Computed values

AgCoO$_{2}$ (silver cobaltite) (space group #166); PET-MAD-S 1.6+D3(BJ) (machine-learned potential); V/N 10 Å3/atom
ZnGa$_{2}$O$_{4}$ (zinc gallium oxide) (space group #63); HSE06+BSE; optical reflectivity at a wavelength of 589 nm 12.13 %; RI at 589 nm 2.069 [observed: ZnGa2O4 (spinel, Fd-3m): refractive index 1.936 (single crystal, at 800 nm, ellipsometry)]
Ni4PtAl3 (space group P4/mmm); MS-B86bl; electronic DOS in a window of about ±0.2 eV centered on the Fermi energy 0.437 states/eV per atom
MgRuCuZn (space group #47), biaxial ε$_{∥}$ = +2.4%, (001) plane; PET-MAD-S 1.6 (machine-learned potential); V/N 14 Å3/atom
Ti$_{4}$CoSe$_{8}$ (space group #12); r²SCAN; net spin moment 0.1 Bohr magnetons per atom
NbWAgCu (space group #25); HSEsol; theoretical band gap 0.0 eV
VZnHgGa (space group #51); r2SCAN+rVV10 (remark: doubtful: it includes the strain energy of another functional's geometry); E − E(Pmmm ordering) 8.431 meV per atom
Y3Ga5O12 (space group Ia-3d); SevenNet-0 (machine-learned potential); lowest zone-center optical phonon frequency (negative if imaginary) 95.01 cm-1
GeSe$_{2}$ (germanium(IV) selenide) (space group #43), [100], [010] shear strain component = +3.6%; r²SCAN (remark: doubtful); hole eff. mass (directional harmonic avg.) 3.658 m0
MgGeSbAs (space group #5), C2 configuration, 67% heteroatomic pairs; MACE-MPA-0 (machine-learned potential); V/N 29 Å3/atom
NdS$_{3}$ (space group #63), under an applied pressure of 0.5 GPa; rev-vdW-DF2; longest Nd–X distance (X = first-shell neighbor) 2.952 Å; ΔV/V -0.953 %
ordered Hg$_{0.5}$Zn$_{0.5}$Se (space group #186); PBEsol; theoretical band gap 0.0 eV
monoclinic aluminum orthoniobate, [100], [010] shear strain component = +4.5%; HSE06+BSE; electron–hole binding energy of the lowest direct excitonic state 1.093 eV; excitation energy of the lowest-lying bright excitonic state 4.510 eV; refractive index at 589 nm including excitonic effects 2.077
In2Ga4Te3S3 (space group Cm), +4.5% shear strain between [010] and [001]; rev-vdW-DF2; theoretical lowest direct band-gap energy E$_{dir}$ 0.916 eV
Rb$_{2}$NaCoH$_{6}$ (space group #164), [0001], [1-100] shear strain component = +2.4%; HSE06; strong-absorption onset (α = 10 μm⁻¹) 5.062 eV; optical reflectivity at a wavelength of 589 nm 6.523 %; RI at 589 nm 1.686; extinction coefficient κ (λ = 589 nm) 0.000; RI at 193 nm 1.556; extinction coefficient κ (λ = 193 nm) 0.691
hexagonal-diamond Ge (space group P63/mmc); GFN1-xTB (tight binding); K$_{0}$ 70 GPa [observed: Ge (Fd-3m): bulk modulus 77 GPa (298 K)]